Q: What does DFT (r2SCAN) give for inverse spinel Mg2SnO4 [Imma]?
A: The mass density is 4.76 g cm⁻³, the energy above the convex hull of competing phases is 10 meV/atom and the E_coh per atom is 5.08 eV atom⁻¹.
When Mg2SnO4 (Fd-3m) is measured, the density is 4.74 g/cm³.